Simulation summary

We ran r2SCAN meta-GGA on rhombohedral Ir2La3 (R-3c, No. 167) and found that its calculated E_gap is 0.0 eV.
When tetragonal Pd4Sr2P3 (I-4m2, No. 119) is calculated with r2SCAN meta-GGA, the calculated E_gap is 0.0 eV.
When tetragonal IrY5S4 (I4/mmm, No. 139) is calculated with HSE06 hybrid DFT, the calculated E_gap is 0.0 eV.
We ran HSE06 hybrid DFT on CuAlZrS4 (Imma) and found that its calculated E_gap is 0.9 eV.
We ran HSE06 hybrid DFT on monoclinic Al2SrSiS6 (C2/c, No. 15) and found that its calculated E_gap is 4.0 eV.
When CrSn(PO4)2 (P21/m) is calculated with HSE06 hybrid DFT, the calculated E_gap is 1.8 eV.
We ran HSE06 hybrid DFT on monoclinic Pd4Hf3As4 (Pm, No. 6) and found that its calculated E_gap is 0.0 eV.
When CrTiN2 (R-3m) is calculated with HSE06 hybrid DFT, the calculated E_gap is 0.0 eV.
We ran HSE06 hybrid DFT on tetragonal Au2Ni (I4/mmm, No. 139) and found that its calculated E_gap is 0.0 eV.
We ran r2SCAN meta-GGA on tetragonal Sn2PtPdMg2Li2 (P-4m2, No. 115) and found that its calculated E_gap is 0.0 eV.
When monoclinic Sc3TeSe (P21/m, No. 11) is calculated with HSE06 hybrid DFT, the calculated E_gap is 0.0 eV.
When triclinic MgMo2O10P2 (P1, No. 1) is calculated with HSE06 hybrid DFT, the calculated E_gap is 2.0 eV.
When monoclinic MnBaSe2 (P21/c, No. 14) is calculated with HSE06 hybrid DFT, the calculated E_gap is 2.9 eV.
We ran HSE06 hybrid DFT on rhombohedral Ti5CN4 (R-3m, No. 166) and found that its calculated E_gap is 0.0 eV.
When monoclinic Sn2Ag2Ba3 (C2/m, No. 12) is calculated with r2SCAN meta-GGA, the calculated E_gap is 0.0 eV.
We ran HSE06 hybrid DFT on monoclinic CrMnYO5 (P21/c, No. 14) and found that its calculated E_gap is 1.7 eV.